Simulation summary

Task: estimate the DFT (PBE) result for the KLaAl8(010) surface (space group C2/m, monoclinic) (slab thickness = 6.6 Å).
Answer: E_surf 0.82 J/m^2

Task: estimate the optB88-vdW result for the L12 TiPt3(111) surface (space group Pm-3m, cubic) (slab thickness = 13.5 Å) (remark: doubtful: it includes the strain energy of another functional's geometry).
Answer: E_surf 1.98 J/m^2

Q: What does SevenNet-0 (machine-learned potential) give for the WN(10-10) surface (space group P63mc, hexagonal) (slab thickness = 7.5 Å)?
A: The E_surf is 1.22 J/m^2.

Task: estimate the DFT (PBEsol) result for the marcasite-type RuSb2(100) surface (space group Pnnm, orthorhombic) (slab thickness = 15.0 Å) (remark: doubtful: it includes the strain energy of another functional's geometry).
Answer: E_surf 1.87 J/m^2

Task: estimate the DFT (PBEsol) result for the Sc3In2N5(100) surface (space group C2/m, monoclinic) (slab thickness = 18.4 Å).
Answer: E_surf 2.45 J/m^2

Q: What does DFT-LDA give for the K2Pb2PSb(11-20) surface (space group P3m1, trigonal) (slab thickness = 4.4 Å) (remark: doubtful: it includes the strain energy of another functional's geometry)?
A: The E_surf is 0.37 J/m^2.

Q: What does DFT (PBEsol) give for the (110) surface of chalcopyrite CuInSe2 (space group I-42d) (4.1 Å film)?
A: The E_surf is 0.36 J/m^2.

Task: estimate the DFT-LDA result for the CoNiSi4(100) surface (space group Pmmn, orthorhombic) (slab thickness = 5.7 Å) (remark: doubtful: it includes the strain energy of another functional's geometry).
Answer: E_surf 1.94 J/m^2

Experiment gives the (10-10) surface of SiO2 (P3221) a surface energy of 1.03 J/m² (quartz, single crystal, (10-10) face, fracture surface energy).
Q: What does PBE+D3(BJ) give for the (10-10) face of low quartz (SiO2) (slab thickness = 11.4 Å) (remark: doubtful: it includes the strain energy of another functional's geometry)?
A: The E_surf is 2.61 J/m^2.

Q: What does PET-MAD-S 1.6 (machine-learned potential) give for the (001) surface of CsReN2F2 (space group C2/c) (6.1 Å film)?
A: The E_surf is 0.15 J/m^2.

Task: estimate the PET-OMat-S (machine-learned potential) result for the CoFe(11-20) surface (space group R-3m, rhombohedral) (slab thickness = 7.6 Å).
Answer: E_surf 2.44 J/m^2

Task: estimate the PET-OMat-S (machine-learned potential) result for the (110) surface of Nb3Al8 (space group C2/m) (3.5 Å film).
Answer: E_surf 1.88 J/m^2

Q: What does EAM (force field) give for the Ti2PtAu(110) surface (space group P4/mmm, tetragonal) (slab thickness = 6.0 Å)?
A: The E_surf is 1.41 J/m^2.

Task: estimate the DFT (PBEsol) result for the CdZnS2(11-20) surface (space group P3m1, trigonal) (slab thickness = 5.9 Å).
Answer: E_surf 0.41 J/m^2

Q: What does PET-MAD-S 1.6 (machine-learned potential) give for the KHg2(110) surface (space group Imma, orthorhombic) (slab thickness = 4.3 Å)?
A: The E_surf is 0.34 J/m^2.

Task: estimate the r2SCAN meta-GGA result for the antifluorite K2S(111) surface (slab thickness = 4.2 Å).
Answer: E_surf 0.21 J/m^2